* SrY₄Si₃O₁₃ [P6₃, no. 173], (0001) slab: r²SCAN (remark: may be polar) surface energy 1.89 J m⁻²
* Hg₂Ta₂O₇ pyrochlore, (110) slab: r²SCAN+rVV10 surface energy 2.06 J m⁻²
* Na₇CuGa₈Si₁₆O₄₈ [C2, no. 5], (001) slab: r²SCAN surface energy 1.16 J m⁻²
* Ba₃HfSnSe₄S₃ [P6₃, no. 173], (112̄1) slab: r²SCAN+rVV10 surface energy 0.60 J m⁻²
* TiNi₂Pt [Cmcm, no. 63], (110) slab, no spin: r²SCAN surface energy 2.25 J m⁻²
* SrNd₂Ga₂O₇ [P4₂/mnm, no. 136], (113) slab: r²SCAN surface energy 1.48 J m⁻²
* Ir₂Ga₂Sn [Pbcn, no. 60], (110) slab: r²SCAN surface energy 1.32 J m⁻²
* KTcO₄ (potassium pertechnetate) [Pbcn, no. 60], (001) slab: r²SCAN+rVV10 surface energy 0.25 J m⁻²
* AuSb16F47 [Cm], (310) surface: r²SCAN+rVV10 surface energy 0.36 J m⁻²
* MnP-type zirconium monotelluride [Pnma, no. 62], (011) slab: r²SCAN surface energy 0.86 J m⁻²
* Ca₇Cu₈ZnO₁₆ [P4mm, no. 99], (101) slab: r²SCAN surface energy 1.01 J m⁻²
* HfO₂ (hafnia) [P6₃/mmc, no. 194], (101̄1) slab: r²SCAN+rVV10 (remark: perhaps lowered by a distortion) surface energy 0.17 J m⁻²
* Zr₂Ti₅Al₁₃ [P4/mmm, no. 123], (113) slab: r²SCAN surface energy 1.59 J m⁻²
* TaNb₂B₄ [Immm, no. 71], (150) slab: r²SCAN surface energy 2.92 J m⁻²
* La₇Sc₈ThO₂₄ [Pm, no. 6], (011) slab: r²SCAN surface energy 1.22 J m⁻²
* MgMo₅Zn₄Al₁₀ [I4/m, no. 87], (211) slab: r²SCAN surface energy 2.07 J m⁻²
* Ti₁₃Ir₈Sn₃O₃ [R3̄m, no. 166], (101̄7) slab: r²SCAN surface energy 1.82 J m⁻²
* Rh5Ge3 [P63/mcm], (11-22) surface: r²SCAN surface energy 1.42 J m⁻²
* LaCu₃S₃ [R3̄c, no. 167], (112̄0) slab: r²SCAN+rVV10 surface energy 0.71 J m⁻²
* Ta2O5 [C2/m], (20-1) surface: r²SCAN (remark: perhaps lowered by a distortion) surface energy 0.45 J m⁻²
* BiPaO₄ [I4₁/amd, no. 141], (112) slab: r²SCAN surface energy 0.64 J m⁻²
* Hf₂TiO₆ [P2₁/c, no. 14], (211̄) slab: r²SCAN surface energy 1.22 J m⁻²
* TiNi12Zn3 [Im-3m], (111) surface: r²SCAN surface energy 2.06 J m⁻²
* Sm4RhSn4 [Pnma], (021) surface: r²SCAN (remark: perhaps lowered by a distortion) surface energy 0.92 J m⁻²